Formula	System	Method	Remark	Decadic logarithm of the rate per molecule (s⁻¹) at T = 200 °C with 100 Pa of the co-reactant	Decadic logarithm of the rate per molecule (s⁻¹) at T = 300 °C with 100 Pa of the co-reactant	Decadic logarithm of the rate per molecule (s⁻¹) at T = 400 °C with 100 Pa of the co-reactant
gas-phase reaction Rh(acnac)3 + H2 → RhH(acnac)2 + Hacnac	acnac: 4-methylamino-3-penten-2-onato	transition-state theory on ωB97M-V//PBE0-D3(BJ)	not checked against measurements; oxidative addition wasn't searched	-15.0	-11.5	-9.1
gas-phase reaction Ga(hfac)3 + H2O → Ga(OH)(hfac)2 + Hhfac	hfac: hexafluoroacetylacetonato	transition-state theory on PBE0-D3(BJ)	not checked against measurements; the saddle lies below the separated products; the barrier from the reactants' complex may be much higher	-5.8	-4.4	-3.5
gas-phase reaction SiCl4 + H2O → SiCl3(OH) + HCl	-	transition-state theory on ωB97M(2)//PBE0-D3(BJ)	not checked against measurements; the barrier from the reactants' complex may be much higher	-7.4	-5.6	-4.2
gas-phase reaction Ga(NEtMe)3 + NH3 → Ga(NH2)(NEtMe)2 + HNEtMe	-	transition-state theory on r2SCAN-D4//PBE0-D3(BJ)	not checked against measurements; the saddle lies below the separated products; the reactants first form a complex; the barrier from the reactants' complex may be much higher	3.6	3.3	3.1